When an O atom (bonded to 2 In and 1 Ga; 2.97 Å from the defect) at an O vacancy (charge 0; the missing O was bonded to 1 In and 2 Ga; nearest metals In at 1.6 Å, Ga at 1.7 Å, Ga at 2.2 Å, Zn at 3.4 Å and Zn at 3.5 Å) in amorphous In-Ga-Zn oxide (In:Ga:Zn = 2:1:1) is calculated with LAK on r²SCAN geometries (remark: such values missed their lab check; a learned potential made the glass), the NQCC C_Q for ¹⁷O is 4.67 MHz. When the reaction NH2(surface) + HBr(g) → Br(surface) + NH3(g) on AlN(10-10) with one NH$_2$ on each top Al and one H on each top N, after 2.2 NH$_2$ per nm² are replaced by Br (surface unit cell of 0.93 nm²) is calculated with RPA@PBEsol//r²SCAN+rVV10 (remark: not checked against measurements), the coverage-averaged reaction energy, 0 → this coverage is -0.92 eV. We ran r2SCAN on Y-doped polar orthorhombic HfO$_2$ (Pca2₁) with Y on 6.25% of cation sites and charge-compensating vacancies on 1.56% of O sites (lattice-matched to the polar phase's (111) plane under -3% biaxial strain, own minimum-energy orientation, cation disorder from a single Hf$_{30}$Y$_2$O$_{63}$ SQS) (remark: not checked against measurements) and found that its shortest pseudocubic lattice parameter is 5.020 Å, its intermediate pseudocubic lattice constant is 5.057 Å and its largest of the three pseudocubic cell lengths is 5.192 Å. When an O atom (bonded to 4 In; to 3 In without the defect; 2.72 Å from the defect) at an O vacancy (charge +2; the missing O was bonded to 4 In; nearest metals In at 2.3 Å, In at 2.5 Å, In at 2.5 Å, In at 2.7 Å and In at 3.7 Å) in amorphous In$_2$O$_3$ is calculated with LAK on r²SCAN geometries (remark: such values missed their lab check; a learned potential made the glass), the NQCC C_Q for ¹⁷O is -2.16 MHz. We ran HSE06 on r²SCAN+rVV10 geometries on polar orthorhombic (Pca21) HfO2 with Lu on 6.25% of the cation sites and compensating vacancies on 1.56% of the O sites ((111) film at +2% biaxial strain, one quasi-random Hf30Lu2O63 cell, uniform polarization reversal through the tetragonal structure) and found that its calculated band gap (at the transition state) is 5.4 eV. When the Si-La pair (Si$_{\mathrm{Zr}}$–La$_{\mathrm{Zr}}$) in monoclinic O$_2$Zr (charge 0, spin 1/2, about C1 symmetry, nucleus: Si with 4 O at 1.63 to 1.69 Å, part of the defect, 3.07 Å from the atom with the most spin) is calculated with HSE06 (remark: a lower, rearranged state exists; the isotropic part lacks core polarization), the smallest-magnitude principal value of the ²⁹Si hyperfine tensor is 8.86 MHz, the median-magnitude eigenvalue of A(²⁹Si) is 9.74 MHz and the largest-magnitude principal value of the ²⁹Si hyperfine tensor is 10.4 MHz. When the Be-Be pair (Be$_{\mathrm{Ga}}$–Be$_{\mathrm{Ga}}$) in GaN (charge -1, Cs symmetry, atom: the defect's Be with the longer distance to its nearest N, with 4 N as neighbours) is calculated with r2SCAN, the largest eigenvalue of the on-site force-constant matrix (all other atoms held fixed) is 11.3 eV/Å², the intermediate principal value of the onsite force-constant tensor Φ$_{ii}$ (all other atoms clamped) is 10.3 eV/Å² and the minimum principal value of the onsite force-constant tensor Φ$_{ii}$ (all other atoms clamped) is 8.13 eV/Å². We ran r²SCAN+rVV10 on the band of the rock of CH2 bonded to C and N (mixed with the skeletal bend at CH2 bonded to two C; the 4th highest in wavenumber of 4 such; one mode per cell) at the reacting site after the step O-H* + SiMe3(NC4H8) → O-SiMe2(NC4H8)* + CH4 on α-cristobalite SiO2(101) with 4.9 single silanols per nm² (1.6 nm² cell) (remark: not checked against measurements; the product may have lower forms) and found that its IR intensity per cell from the dynamic dipole normal to the surface is 0.4 km/mol.